First-principles data

HfSnO4 (#13); HSE06; computed smallest valence-to-conduction band separation at the same k-point: 5.25 eV; computed SOC-corrected band gap: 5.21 eV
ScZrVB6 (P-6m2); r²SCAN; bulk modulus B0: 225 GPa
BiPd3Te2 (#194), wavelength: 1000, thickness: 10; r2SCAN, for the best-conducting or the mean polarisation (remark: above a zero of ε1 at 4.27 eV that is too damped to count); ħω_p of the lowest plasmon (most conductive polarisation or polarisation average): 16.32 eV
Sc7Zn2B10 (#65); r²SCAN; E_f: -0.77 eV atom⁻¹